Computed values

At the r2SCAN meta-GGA level, a Zn atom (neighbours O at 1.91, 1.95, 2.05 and 2.09 Å; nearest metal Ga at 2.85 Å; 5.24 Å from the defect) at an O vacancy holding one H (charge 0; as H on metal; the missing O was bonded to 2 Ga and 1 Zn; nearest metals Ga at 1.7 Å, Ga at 2.1 Å, Zn at 2.2 Å, Ga at 3.1 Å and Ga at 3.3 Å) in Ga-Zn-O in the amorphous phase (Ga:Zn at. ratio 2:1) (remark: not checked against measurements; a learned potential made the glass; it may ionize in a larger cell; the isotropic part lacks core polarization; this form is never the stable one in HSE06) shows an isotropic HFCC of ⁶⁷Zn of 18.9 MHz, a ⁶⁷Zn hyperfine tensor eigenvalue closest to zero of 17.9 MHz, a principal value of A(⁶⁷Zn) with the second-largest magnitude of 18.3 MHz and a principal ⁶⁷Zn hyperfine coupling constant of largest magnitude of 20.5 MHz. According to PBE0-D3(BJ), gaseous RuBr2 (remark: spin-orbit coupling is treated only roughly) has a permanent dipole moment of 0.00 D, an orbital energy of the HOMO of -7.87 eV, a calculated frontier orbital energy gap of 3.74 eV, a zero point energy of 3.8 kJ mol⁻¹, a standard entropy S° at 298 K of 312 J/(mol K) and a harmonic wavenumber of the most intense infrared absorption of 326 cm-1.